LaNiRuB2 (I-4m2, No. 119) | r2SCAN | Bader partial charge averaged over La sites: 1.57 e | Bader partial charge averaged over Ni sites: -0.11 e | Bader partial charge averaged over Ru sites: -0.43 e | Bader partial charge averaged over B sites: -0.52 e
LaIrIn4 (Cmcm, No. 63) | r2SCAN | Bader partial charge averaged over La sites: 1.45 e | Bader partial charge averaged over Ir sites: -1.51 e | Bader partial charge averaged over In sites: 0.02 e
C12H15NO5 (P21, No. 4) | r2SCAN+rVV10 | Bader partial charge averaged over C sites: 0.42 e | Bader partial charge averaged over H sites: 0.14 e | Bader partial charge averaged over O sites: -1.16 e | Bader partial charge averaged over N sites: -1.33 e
Ru2ZrAl (P4/mmm, No. 123) | r2SCAN | Bader partial charge averaged over Ru sites: -1.62 e | Bader partial charge averaged over Zr sites: 1.57 e | Bader partial charge averaged over Al sites: 1.66 e
CsCdInCl6 (P312, No. 149) | r2SCAN+rVV10 | Bader partial charge averaged over Cs sites: 0.90 e | Bader partial charge averaged over Cd sites: 1.23 e | Bader partial charge averaged over In sites: 1.76 e | Bader partial charge averaged over Cl sites: -0.65 e
La4MgMo2O12 (P-1, No. 2) | r2SCAN+U | Bader partial charge averaged over La sites: 2.17 e | Bader partial charge averaged over Mg sites: 1.76 e | Bader partial charge averaged over Mo sites: 2.59 e | Bader partial charge averaged over O sites: -1.30 e
V2F7 (C2/c, No. 15) | r2SCAN+U | Bader partial charge averaged over V sites: 2.31 e | Bader partial charge averaged over F sites: -0.66 e
Cu3Zn13 (Amm2, No. 38) | r2SCAN | Bader partial charge averaged over Cu sites: -0.15 e | Bader partial charge averaged over Zn sites: 0.04 e
Na3Np3ZrS8 (R-3m, No. 166) | r2SCAN | Bader partial charge averaged over Na sites: 0.87 e | Bader partial charge averaged over Np sites: 1.88 e | Bader partial charge averaged over Zr sites: 2.19 e | Bader partial charge averaged over S sites: -1.31 e
Ca3MgO (Pm-3m, No. 221) | r2SCAN | Bader partial charge averaged over Ca sites: 1.26 e | Bader partial charge averaged over Mg sites: -2.17 e | Bader partial charge averaged over O sites: -1.60 e
ordered Ca4As2.5P0.5 (I-4, No. 82) | r2SCAN+rVV10 | Bader partial charge averaged over Ca sites: 1.39 e | Bader partial charge averaged over As sites: -1.84 e | Bader partial charge averaged over P sites: -1.94 e
Cs2Sn(IO3)6 (R-3, No. 148) | r2SCAN | Bader partial charge averaged over Cs sites: 0.91 e | Bader partial charge averaged over Sn sites: 2.67 e | Bader partial charge averaged over I sites: 2.70 e | Bader partial charge averaged over O sites: -1.15 e
La6RhZn5 (Immm, No. 71) | r2SCAN | Bader partial charge averaged over La sites: 1.18 e | Bader partial charge averaged over Rh sites: -1.81 e | Bader partial charge averaged over Zn sites: -1.05 e
Fe7Al12 (P-1, No. 2) | r2SCAN | Bader partial charge averaged over Fe sites: -2.19 e | Bader partial charge averaged over Al sites: 1.28 e
Cs2CuAuH6 (I4/mmm, No. 139) | r2SCAN | Bader partial charge averaged over Cs sites: 0.82 e | Bader partial charge averaged over Cu sites: 0.19 e | Bader partial charge averaged over Au sites: 0.04 e | Bader partial charge averaged over H sites: -0.31 e
HfPd5 (C2/m, No. 12) | r2SCAN | Bader partial charge averaged over Hf sites: 1.87 e | Bader partial charge averaged over Pd sites: -0.37 e